Compound; System; Functional; new O-N bond length in the product [Å]
hydroxylated (101) face of α-cristobalite (SiO2) bearing 4.9 Q³ silanols per nm²; "etch step (*O)SiF3 + FNO(g) → *ONO + SiF4(g) (FNO breaking the last Si-O back bond; once the site has reacted with 2 HF), 1.63 nm² surface cell"; r²SCAN+rVV10; 1.60